1. ScNi4Ge2 [P4_2/mnm], chlorine interstitial: DFT-r2SCAN binding energy of a single interstitial Cl atom -2.32 eV, excess volume of the cell with one added Cl atom over the pristine cell 18.0 Å3, change in total magnetization of the cell upon insertion of one Cl atom 0.00 μB
2. Ta4AlC3 [P6_3/mmc], chlorine interstitial: DFT-r2SCAN binding energy of a single interstitial Cl atom -1.77 eV, excess volume of the cell with one added Cl atom over the pristine cell 14.8 Å3, change in total magnetization of the cell upon insertion of one Cl atom 0.00 μB
3. Zr7N8 [P-1], chlorine interstitial: DFT-r2SCAN binding energy of a single interstitial Cl atom -2.75 eV, excess volume of the cell with one added Cl atom over the pristine cell 13.7 Å3, change in total magnetization of the cell upon insertion of one Cl atom 0.00 μB
4. Ni5B2 [C2/c], interstitial Cl: DFT-r2SCAN (remark: with the framework broken) binding energy of a single interstitial Cl atom -3.45 eV